With r2SCAN with HSE06 band edges, we obtain for N on O's site in Li3SbO4 [P2/c] (site 4g at 0.28 0.4 0.51) a (+/0) donor level above the valence band of 1.11 eV, a (+/0) donor level below the conduction band of 4.04 eV, a (0/−) acceptor level above the valence band of 2.30 eV and a (0/−) acceptor level below the conduction band of 2.85 eV.
Calculations on the (1 0 1) surface of tetragonal KRh2P2 (potassium rhodium phosphide) [I4/mmm, tetragonal] (top layer a half layer of K, then Rh) with r²SCAN yield a scalar surface stress ½ Tr f (positive if tensile) of -0.1 N/m.
Calculations on a (1 1 0)-oriented cubic intermetallic Y4PdGa12 surface [Im-3m, cubic] (top layer a half layer of Ga, then Y2PdGa2) with r²SCAN yield an electron work function of 3.9 eV.
Calculations on an isolated Fe solute atom in α-Ta2C with r²SCAN (remark: it replaces Ta) yield a ΔH_sol at saturation of 1.79 eV, a volume change of -3.7 Å³ per solute atom and an impurity magnetic moment of 2.9 μ_B.
Calculations on the (100) surface of Sr6In2N [Fm-3m] (ending in Sr4N over Sr and, on the other side, ending in Sr over 2 In) with r²SCAN yield a mean surface excess energy per unit area of 0.51 J m⁻² and a mean direction-averaged surface stress (tensile positive) of 0.1 N/m.
Calculations on the V_Ge defect in tetragonal HgCuAgGeS4 [I-4, tetragonal] (in the growth regime where the defect forms most readily) with r2SCAN with HSE06 band edges (remark: further charges may be stable) yield a formation energy (charge -4, Fermi level at VBM) of 7.81 eV.
With r2SCAN+rVV10, we obtain for trigonal ZrS2 (zirconium sulfide) [P-3m1, trigonal] a single-layer thickness (outermost atoms, center to center) of 2.88 Å, a lattice strain on going from bulk to free-standing monolayer of 0.0 %, an interlayer spacing in the crystal of 5.86 Å and a shortest interatomic distance between layers of 3.66 Å.
Calculations on Sb on Si's site in hexagonal WSi2 [P6222] with HSE yield a (+/0) donor level above the valence band of 0.44 eV and a (+/0) donor level below the conduction band of 0.00 eV.